First-principles data

Task: estimate the CCSD(T)//ωB97X-D3(BJ) result for the gas-phase dissociative ionization e⁻ + SiHCl2I → SiHCl2 + I⁺ + 2 e⁻ (remark: not checked against measurements).
Answer: thermodynamic energy threshold E_thr at 0 K 13.36 eV

Q: What does r2SCAN-D4//ωB97X-D3(BJ) give for gas-phase negative ion formation via e⁻ + BiF5 → BiF4 + F⁻ (remark: not checked against measurements)?
A: The thermodynamic energy threshold E_thr at 0 K is -0.76 eV.

Task: estimate the PBE0-D3(BJ)//ωB97X-D3(BJ) result for the gas-phase dissociative electron attachment e⁻ + AlMe3(PH3) → AlMe2(PH3)⁻ + CH3 (remark: not checked against measurements).
Answer: thermodynamic energy threshold E_thr at 0 K 2.82 eV

Q: What does ωB97M-V//ωB97X-D3(BJ) give for the gas-phase dissociative electron attachment e⁻ + GeH2MeCl → GeH2Me⁻ + Cl (remark: not checked against measurements)?
A: The thermodynamic energy threshold E_thr at 0 K is 2.84 eV.

Task: estimate the r2SCAN-D4//ωB97X-D3(BJ) result for electron-impact cracking of TaCl3Br gas to TaCl2Br⁺ + Cl + 2e⁻ (remark: not checked against measurements).
Answer: thermodynamic energy threshold E_thr at 0 K 11.85 eV

Q: What does CCSD(T)//ωB97X-D3(BJ) give for electron-impact cracking of PCl4 gas to PCl3⁺ + Cl + 2e⁻ (remark: not checked against measurements)?
A: The thermodynamic energy threshold E_thr at 0 K is 10.62 eV.

Q: What does PBE0-D3(BJ)//ωB97X-D3(BJ) give for the gas-phase dissociative ionization e⁻ + SiCl3(NHtBu) → SiCl2(NHtBu) + Cl⁺ + 2 e⁻ (remark: not checked against measurements)?
A: The thermodynamic energy threshold E_thr at 0 K is 17.61 eV.

Q: What does ωB97M-V//ωB97X-D3(BJ) give for gas-phase negative ion formation via e⁻ + TaCl3I → TaCl2I + Cl⁻ (remark: not checked against measurements; a ground state's spin is unsure)?
A: The thermodynamic energy threshold E_thr at 0 K is 0.84 eV.

Q: What does r2SCAN-D4//ωB97X-D3(BJ) give for e + Ga(O2CH)2 → O2CH + Ga(O2CH)+ + 2e (dissociative ionization, gas phase) (remark: not checked against measurements)?
A: The thermodynamic energy threshold E_thr at 0 K is 11.50 eV.

Task: estimate the ωB97M-V//ωB97X-D3(BJ) result for the gas-phase dissociative electron attachment e⁻ + GaMe2(NC4H8) → GaMe2 + NC4H8⁻ (ligand: pyrrolidino) (remark: not checked against measurements).
Answer: thermodynamic energy threshold E_thr at 0 K 2.85 eV

Q: What does ωB97M-V//ωB97X-D3(BJ) give for the gas-phase dissociative electron attachment e⁻ + GaMe2(OSiMe3) → GaMe(OSiMe3)⁻ + CH3 (remark: not checked against measurements)?
A: The thermodynamic energy threshold E_thr at 0 K is 1.57 eV.

Task: estimate the PBE0-D3(BJ)//ωB97X-D3(BJ) result for the gas-phase dissociative ionization e⁻ + MgH2 → MgH + H⁺ + 2 e⁻ (remark: not checked against measurements).
Answer: thermodynamic energy threshold E_thr at 0 K 16.42 eV